Computed values

2×1-reconstructed (100) face of silicon with each row consisting of identically oriented NH2–Si–Si–H dimers, band of the rock of NH2 bonded to Si (4 modes per cell) at the reacting site before the step N-H* + HfCl4 → N-HfCl3* + HCl, A_cell = 1.2 nm² by PBEsol (remark: not checked against measurements) -> absolute IR intensity A per cell (E-field perpendicular to the surface) 0.4 km/mol
a-SiO2 (4.1 OH/nm²), band of the O-H stretch of hydrogen-bonded OH bonded to Si (the highest in wavenumber of 3 such; one mode per cell) at the reacting site before the step O-H* + HfCl4 → O-HfCl3* + HCl, A_cell = 1.5 nm² by PBEsol (remark: not checked against measurements; one small patch, and a learned potential made the glass) -> absolute IR intensity A per cell (E-field perpendicular to the surface) 11 km/mol
Ge(100)-(2×1), with one OH and one H on each dimer, and every OH on the same side of the row, band of the bend of OH bonded to Ge (2 modes per cell) at the reacting site after the step O-H* + MoO2Cl2 → O-MoO2Cl* + HCl, 1.3 nm² cell by PBEsol (remark: not checked against measurements; the product may have lower forms; rough, from few k-points) -> integrated IR absorption intensity per cell, summed over both in-plane polarisations 560 km/mol
bare m-HfO2(-111), band of the rock of CH3 bonded to Si (mixed with the antisymmetric Si-C stretch of CH3 bonded to Si; the 3rd highest in wavenumber of 3 such; 3 modes per cell) at the reacting site after the step SiMe3(NMe2) → SiMe3* + NMe2*, A_cell = 1.3 nm² by PBEsol (remark: not checked against measurements; the product may have lower forms; rough, from few k-points) -> integrated IR absorption intensity per cell, summed over both in-plane polarisations 5.4 km/mol
hydroxylated β-Ga2O3(010), with 5.8 terminal OH and 5.8 bridging OH per nm², band of the O-H stretch of hydrogen-bonded OH bonded to two Ga (the 3rd highest in wavenumber of 4 such; 2 modes per cell), 1.4 nm² cell by r2SCAN+rVV10 (remark: not checked against measurements; noisy force constants) -> absolute IR intensity A per cell (E-field perpendicular to the surface) 110 km/mol
β-Si3N4(0001) with 6.0 NH2 and 6.0 NH per nm², band of the Si-N stretch of NH2 bonded to Si (mixed with the motion of the slab's own bonds; one mode per cell) at the reacting site before the step N-H* + SiMe3Cl → N-SiMe2Cl* + CH4, 1.5 nm² cell by PBEsol (remark: not checked against measurements; rough, from few k-points) -> integrated IR absorption intensity per cell, summed over both in-plane polarisations 110 km/mol
hydroxyl-covered (0001) face of alpha-Al2O3 with 15.3 bridged OH groups/nm², band of the symmetric Si-C stretch of CH3 bonded to Si (mixed with the skeletal bend at Si bonded to two C, N and O; one mode per cell) at the reacting site after the step O-H* + SiMe2(NMe2)2 → O-SiMe2(NMe2)* + HNMe2, A_cell = 1.4 nm² by PBEsol (remark: not checked against measurements; the product may have lower forms) -> absolute IR intensity A per cell (E-field perpendicular to the surface) 0.1 km/mol
(NH2 + H)/AlN(10-10) at full coverage (one NH2 atop each surface Al, one H atop each surface N), band of the Mo-O stretch of O bonded to Mo (mixed with the twist of NH2 bonded to Al and Mo; bend of NH bonded to three Al; the lower in wavenumber of 2 such; one mode per cell) at the reacting site after the step N-H* + MoO2Cl2 → N-MoO2Cl* + HCl, A_cell = 0.9 nm² by rev-vdW-DF2 (remark: not checked against measurements; the product may have lower forms) -> absolute IR intensity A per cell (E-field perpendicular to the surface) 11 km/mol